Simulation summary

Within PBEsol, SrBi₂O₆ in P3̄1m is found to have a formation energy of -1.46 eV per atom. Within r2SCAN-L, B₇NP₆ in I4̄m2 (under biaxial strain of +3% in the (001) plane) is found to have a hole mass (harmonic mean over directions) of 0.333 m_e. Within r2SCAN, Pt₅NiSnSi₂ in I4̄m2 is found to have a density of 13.68 g/cm³, a mean distance to the nearest neighbour of 2.452 Å, a lattice constant a of 3.912 Å, a lattice constant c of 19.17 Å and a mean distance from the Sn site to its 8 nearest neighbours of 2.758 Å. Within PET-OMat-S (machine-learned potential), Ba₂AlGeP in P2₁/m is found to have a formation energy of -0.70 eV per atom. Within PET-OMat-S (machine-learned potential), Hf₂PtSi₂ in Immm is found to have a lowest optical phonon at the zone centre (negative if imaginary) of 80.04 cm⁻¹. Within PBEsol, ScInSi₂O₇ in Imma (under biaxial strain of -2% in the (001) plane) (remark: doubtful) is found to have a hole mass (harmonic mean over directions) of 1.100 m_e. Within r2SCAN, Cu₂HgGeSTe₃ in Cm (remark: doubtful: it includes the strain energy of another functional's geometry) is found to have a formation energy of -0.19 eV per atom. Within LC-ωPBE, PCl₅ in P2₁/c is found to have a calculated smallest direct gap of 9.649 eV.